First-principles data

## fluorinated (001) surface of monoclinic ZrO2 with 7.5 bridging F per nm², recoil ejection of ZrF2 from the surface, ZrF2 (bridging ligands included) given a 13.88 eV kick normal to and out of the surface, 4 Zr-O and 2 F-Zr bonds to the surface, Zr lying 1.14 Å below the top atom, 1.07 nm² lateral cell, 0 K, one MD run, desorbing fragment = kicked atoms with retained ligands, minus any fragments that broke loose
r²SCAN molecular dynamics results
normal-component kinetic energy of the leaving fragment at 134.03 fs: 1.46 eV
normal-component kinetic energy of the leaving fragment at 167.03 fs: 1.12 eV
normal-component kinetic energy of the leaving fragment at 203.03 fs: 1.06 eV
normal-component kinetic energy of the leaving fragment at 242.03 fs: 0.97 eV

## pristine monoclinic HfO2(-111), recoil ejection of Hf from the surface, kick 25° from the outward normal at a random open azimuth to the Hf atom, which has 6 Hf-O bonds to the surface and lies 0.91 Å below the highest atom, 1.31 nm² cell at 0 K, one trajectory after a recoil of 28.91 eV, the departing fragment being the kicked atoms with any ligands that hung on them, less any that have broken away
r²SCAN molecular dynamics results
remark: may be off, as the trajectory didn't conserve energy well
normal-component kinetic energy of the leaving fragment at 11.1 fs: 21.85 eV
normal-component kinetic energy of the leaving fragment at 21.53 fs: 18.99 eV
normal-component kinetic energy of the leaving fragment at 32.93 fs: 15.98 eV
normal-component kinetic energy of the leaving fragment at 44.68 fs: 13.60 eV
normal-component kinetic energy of the leaving fragment at 59.83 fs: 11.38 eV
normal-component kinetic energy of the leaving fragment at 74.12 fs: 7.31 eV

## TiN(100) after 5.6 per nm² N-to-3 Cl replacements on the bare surface, recoil ejection of TiCl3 from the surface, single trajectory, 0.7788 eV kick to the whole TiCl3 group along the outward normal (2 Ti-Cl surface bonds, Ti 1.39 Å below the topmost atom), 0.71 nm² cell at 0 K, fragment taken as the kicked atoms with the ligands they carried, less any lost on the way
r²SCAN molecular dynamics results
remark: may be off, as the trajectory didn't conserve energy well
normal-component kinetic energy of the leaving fragment at 66.94 fs: 0.19 eV
normal-component kinetic energy of the leaving fragment at 210.09 fs: 0.11 eV
normal-component kinetic energy of the leaving fragment at 381.32 fs: 0.04 eV
normal-component kinetic energy of the leaving fragment at 541.31 fs: 0.09 eV

## (0001) surface of β-Si3N4 bearing 6.0 F and 6.0 NH per nm², recoil ejection of SiF from the surface, single trajectory, 21.86 eV kick to the whole SiF group along the outward normal (3 Si-N surface bonds, Si 1.28 Å below the topmost atom), 1.50 nm² cell at 0 K, fragment taken as the kicked atoms with the ligands they carried, less any lost on the way
r²SCAN molecular dynamics results
normal-component kinetic energy of the leaving fragment at 76.17 fs: 0.36 eV
normal-component kinetic energy of the leaving fragment at 119.61 fs: 0.24 eV

## H/Mo(110) at a coverage of 14.3 atoms/nm², recoil ejection of MoH from the surface, single trajectory, E_recoil = 8.426 eV, whole-group kick of MoH (shared ligands counted) outward along the normal, 10 Mo-Mo + 2 Mo-H + 2 H-Mo anchoring bonds, Mo depth 1.08 Å below the highest atom, 0.84 nm² cell at 0 K, departing fragment = kicked atoms + attached ligands − anything broken off
r²SCAN molecular dynamics results
normal-component kinetic energy of the leaving fragment at 13.99 fs: 7.14 eV
normal-component kinetic energy of the leaving fragment at 27.19 fs: 5.75 eV
normal-component kinetic energy of the leaving fragment at 42 fs: 4.78 eV
normal-component kinetic energy of the leaving fragment at 60.69 fs: 3.40 eV
normal-component kinetic energy of the leaving fragment at 80.46 fs: 2.23 eV
normal-component kinetic energy of the leaving fragment at 109.06 fs: 1.34 eV

## initially bare Al(110), then modified (added Br: 4.4 per nm²), recoil ejection of Br from the surface, kick along the outward normal to the Br atom, which has 1 Br-Al bond to the surface and is outermost, 0.90 nm² cell at 0 K, one trajectory after a recoil of 3.873 eV, the departing fragment being the kicked atoms with any ligands that hung on them, less any that have broken away
r²SCAN molecular dynamics results
normal-component kinetic energy of the leaving fragment at 17.29 fs: 3.23 eV
normal-component kinetic energy of the leaving fragment at 38.02 fs: 2.27 eV
normal-component kinetic energy of the leaving fragment at 61.34 fs: 1.41 eV
normal-component kinetic energy of the leaving fragment at 95.81 fs: 0.48 eV
normal-component kinetic energy of the leaving fragment at 149.57 fs: 1.20 eV
normal-component kinetic energy of the leaving fragment at 180.74 fs: 0.66 eV

## α-quartz SiO2(0001) with 9.7 geminal silanols per nm², 6.3 per nm² of which had OH swapped for Cl, recoil ejection of SiCl2 from the surface, single trajectory, 27.9 eV kick to the whole SiCl2 group along the outward normal (2 Si-O surface bonds, Si 3.86 Å below the topmost atom), 1.44 nm² cell at 0 K, fragment taken as the kicked atoms with the ligands they carried, less any lost on the way
r²SCAN molecular dynamics results
normal-component kinetic energy of the leaving fragment at 66.77 fs: 7.89 eV
normal-component kinetic energy of the leaving fragment at 80.27 fs: 7.08 eV

## initially bare wurtzite ZnO(10-10), then modified (O replaced by 2 Cl: 4.5 per nm²), recoil ejection of ZnCl from the surface, kick along the outward normal to the group ZnCl as a whole with ligands that it shared with its neighbours, which has 1 Zn-O, 2 Zn-Cl and 1 Cl-Zn bonds to the surface and whose Zn lies 1.23 Å below the highest atom, 1.34 nm² cell at 0 K, one trajectory after a recoil of 9.182 eV, the departing fragment being the kicked atoms with any ligands that hung on them, less any that have broken away
r²SCAN molecular dynamics results
remark: may be off, as the trajectory didn't conserve energy well
normal-component kinetic energy of the leaving fragment at 13.92 fs: 8.31 eV
normal-component kinetic energy of the leaving fragment at 25.36 fs: 7.51 eV
normal-component kinetic energy of the leaving fragment at 39.53 fs: 6.69 eV
normal-component kinetic energy of the leaving fragment at 54.44 fs: 5.79 eV
normal-component kinetic energy of the leaving fragment at 70.87 fs: 4.72 eV
normal-component kinetic energy of the leaving fragment at 88.06 fs: 3.59 eV

## Si(100)-(2×1):H surface (one H per dimer atom) after substitution of I for H at 1.7 sites/nm², recoil ejection of SiI from the surface, kick along the outward normal to the group SiI as a whole, which has 3 Si-Si bonds to the surface and whose Si lies 2.28 Å below the highest atom, 1.18 nm² cell at 0 K, one trajectory after a recoil of 31.24 eV, the departing fragment being the kicked atoms with any ligands that hung on them, less any that have broken away
r²SCAN molecular dynamics results
normal-component kinetic energy of the leaving fragment at 62.64 fs: 21.84 eV
normal-component kinetic energy of the leaving fragment at 72.18 fs: 21.10 eV